Computed values

When a surface Zn atom (bonded to 4 O; 2.6 Å below the adsorbate-free surface's top heavy atom) beside intact adsorbed (3-dimethylaminopropyl)dimethylindium on amorphous InGaZnO4 with 6.9 OH per nm² (coverage 0.86 per nm²) is calculated with r2SCAN+rVV10 (remark: one small patch, and a learned potential made the glass; the surface is metastable, as it has a lower form; partly dissociated, with a bond stretched by over 18%; a bond of the surface opens), the shortest bond length Zn-O is 1.88 Å and the longest bond length Zn-O is 2.02 Å.